DFT results

Within PW91, ordered Sc0.6Al0.2In0.2N (Imm2) (remark: doubtful: it includes the strain energy of another functional's geometry) is found to have an energy of mixing from Sc3In2N5 and Sc3Al2N5 in the Immm structure of 37.50 meV/atom.